Computed values

Calculations on Ba1 Ge2 O7 Zr1 (space group C2, No. 5) (300 K) with DFT (r2SCAN) yield a 50% quantile of the κ_L-weighted phonon frequency distribution for a 100 nm grain size of 81 cm⁻¹ and a 90% quantile of the κ_L-weighted phonon frequency distribution for a 100 nm grain size of 270 cm⁻¹.